Calculated properties

Formula, Symmetry, System, Method, Remark, Result
InAl4Sb5, I-4m2, "neutral Sb vacancy (site 3 of 3), 30-atom cell", SOGGA, -, calculated electronic gap between occupied and empty levels 0.000 eV
Hf₂Sn₃Se₁₀, #12, "freestanding sheet, 2-layer stack", rVV10, -, calculated band gap E_g 0.00 eV
W₃Mo₂S₅Se₅, #8, -, rev-vdW-DF2, -, calculated widest band gap in the vicinity of the Fermi level 0.921 eV; calculated electronic gap between occupied and empty levels 0.921 eV
Ta₂Sn, #139, "(101)-oriented surface, 9.8 Å thick", HSE06, -, average DOS within approximately ±0.2 eV of the Fermi level 0.684 states/eV per atom
HfZrNb₂N₄, #156, "(112̄0)-oriented surface, 4.6 Å thick", r²SCAN, -, surface energy σ 2.51 J m-2
Pd5Te2, C2/m, "(100) surface, 12.4 Å film", r²SCAN, -, calculated band gap E_g 0.00 eV
LaAuN, #129, "neutral V_N center, pure-element reservoirs, 24-atom supercell", AM05, doubtful: it includes the strain energy of another functional's geometry, defect formation energy 1.05 eV
Rb2ZnAsH, P21/m, "(010) surface, 8.4 Å film", HSE06, -, surface energy σ 0.40 J m-2
SrScCuTe₃, #11, "(010)-oriented surface, 4.2 Å thick", LDA, doubtful: it includes the strain energy of another functional's geometry, surface energy σ 0.49 J m-2
Hf₆In₂N, #225, "neutral V_In center, pure-element reservoirs, 36-atom supercell", r²SCAN, -, defect formation energy 4.24 eV
TaAs2, C2/m, "neutral O interstitial, 36-atom cell", HISS+SOC, -, calculated electronic gap between occupied and empty levels 0.000 eV
Ba₄Rh₂AuZn, #187, "(112̄0)-oriented surface, 9.0 Å thick", r²SCAN, -, surface energy σ 0.51 J m-2
Pb2CdS3, Immm, -, SevenNet-l3i5 (machine-learned potential), -, G_H 20.69 GPa; Young's modulus E in the Hill approximation 55.61 GPa; ν (Hill average) 0.344; longitudinal wave speed c_L in a polycrystal 3.550 km/s; isotropic aggregate V_S 1.730 km/s; Debye temperature from elastic wave velocities 198.0 K
stannite Cu₂ZnGeSe₄, -, "Ga_Ge center, sublattice concentration 1/4", BEEF-vdW, -, calculated electronic gap between occupied and empty levels 0.000 eV
ScRh₂Si, #139, -, r²SCAN, -, mean atomic volume 14.3 Å3/atom
AgBi₂O₃F, #11, -, PBEsol, without LO-TO splitting, top zone-centre optical mode 541 1/cm